Simulation summary

At the r2SCAN+U level, La5CoRe3O16 [P-1] shows a mean Bader basin volume V_Bader of La of 17.7 Å³, a mean Bader basin volume V_Bader of Co of 9.1 Å³, a mean Bader basin volume V_Bader of Re of 9.8 Å³ and a mean Bader basin volume V_Bader of O of 12.3 Å³.

According to r2SCAN+rVV10, Ba6N3HBr2 [P-3m1] has a bulk elastic modulus of 41 GPa.